First-principles data

r2SCAN gives Cl diffusion within the Σ5 symmetric tilt grain boundary with (210) boundary plane and [001] tilt axis in fcc Cu (remark: this method missed its lab check) an energy of the substitutional Cl above the most stable state of Cl there of 0.17 eV, an energy of the pair of substitutional Cl and a vacancy on Cu sites above the most stable state of Cl there of 0.00 eV and an energy of the Cl interstitial or interstitialcy above the most stable state of Cl there of 0.30 eV.